{"compound": "2H-WSe2", "space_group": "P63/mmc", "system": "Sn substituting for Se, 1 in 16", "method": "HSE06+D3(BJ)", "remark": "doubtful: it includes the strain energy of another functional's geometry", "ΔE_sub [eV]": 3.48}
{"compound": "bcc gold", "system": "Sn_Au, 1/54 substitution", "method": "optB88-vdW", "remark": "doubtful: it includes the strain energy of another functional's geometry", "ΔE_sub [eV]": 0.45}
{"compound": "MnNaSi2O6 pyroxene", "system": "Ni_Mn, 1/4 substitution", "method": "r2SCAN meta-GGA", "ΔE_sub [eV]": 2.42}
{"compound": "KGeTe3", "space_group": "P-1", "system": "Ba substituting for K, 1 in 6", "method": "r2SCAN+SOC", "remark": "doubtful: it includes the strain energy of another functional's geometry", "ΔE_sub [eV]": -1.38}